Computed values

A surface Co atom (bonded to H and 9 Co; level with the adsorbate-free surface's top heavy atom; one of 4 alike) beside the adsorbed product of the step H2 → H* + H* (H2 dissociates at a bond to H) on bare (0001)-oriented cobalt surface (θ = 1.19 nm⁻²) was studied in r2SCAN ΔSCF on r2SCAN+rVV10 geometries (remark: its calibration, in a metal, may not carry over; the product may have lower forms; about the mean of a spin-split line), where its Co 2p3/2 BE (vs. EF, one-point calibration to experiment) equals 778.34 eV.